First-principles data

Task: estimate the DFT (PBE) result for AlIn2N3 (space group No. 36) ((100) biaxial strain, ε = -2.4%).
Answer: distance from In to its farthest first-shell neighbor 2.178 Å and lattice strain perpendicular to the (100) planes 1.986 %

Task: estimate the r2SCAN meta-GGA result for MnCrB4 (space group No. 47) (with the lattice vectors of NbMnB4).
Answer: mean density of states in a window of roughly ±0.4 eV centred on EF 0.389 states/eV per atom, electron spin polarization in an energy window around EF 5.01 % and highest spin moment of any atom 3.037 μ_B

Task: estimate the PBE0 result for wurtzite LiF (space group P63mc).
Answer: computed band gap Eg 10.74 eV
In experiments on LiF (Fm-3m), the band gap is 13.7 eV (single crystal, optical absorption).

Q: What does DFT (PBE) give for B2Nb2SO7 (space group No. 8)?
A: The conduction-band effective mass is 1.84 m₀.

Task: estimate the PBE0 result for InCaNH2 (space group No. 187).
Answer: computed minimum direct energy gap 2.248 eV

Task: estimate the DFT (PBE) result for Cd4ZrCaSb4 (space group No. 10) (remark: doubtful).
Answer: mean density of states in a window of roughly ±0.2 eV centred on EF 0.329 states/eV per atom

Task: estimate the SevenNet-l3i5 (machine-learned potential) result for wurtzite-derived ZnSiN2.
Answer: volume 10.6 Å³/atom

Q: What does DFT (PBEsol) give for MnCd2MgS4 (space group No. 6)?
A: The bulk modulus B is 61 GPa.

Task: estimate the HSE06@PBE result for BAlP2 (space group No. 115) (strained +3% in shear between [110] and [001]).
Answer: computed minimum direct energy gap 1.440 eV

Task: estimate the SevenNet-0 (machine-learned potential) result for CrPdOSe (space group Pm) (remark: doubtful: it relaxed to a cell whose proportions differ from the given one's by over 8%).
Answer: volume 15.7 Å³/atom

Q: What does PBEsol0 give for CuLaOSe (space group No. 129) ((110) biaxial strain, ε = -1.5%)?
A: The computed minimum direct energy gap is 3.302 eV.
Experiment gives unstrained CuLaOSe (tetragonal, P4/nmm) a band gap of 2.82 eV (direct).

Q: What does PBE0@PBE give for a free-standing 2D crystal of As2Te3?
A: The conduction band minimum below the vacuum level is 3.86 eV.